DFT-r2SCAN predicts that an O atom (bonded to 1 In, 2 Ga and 1 Zn; 2.91 Å from the defect) at an O vacancy (charge 0; the missing O was bonded to 2 In, 1 Ga and 1 Zn; nearest metals Ga at 1.5 Å, Zn at 1.8 Å, In at 2.0 Å, In at 2.5 Å and Zn at 3.3 Å) in melt-quenched amorphous InGaZnO4 (quench rate 3 K/ps) (remark: not checked against measurements; a learned potential made the glass; with the core hole its sign may differ) has an initial-state O 1s core-level binding energy shift relative to the O average in the defect-free film of 0.66 eV and an initial-state chemical shift of the O 1s XPS binding energy from the same atom's defect-free value of 0.02 eV.